DFT results

AgGeSbSe3 in Cc was studied in HSEsol, where its net magnetic moment μ equals 0.00 Bohr magnetons per atom.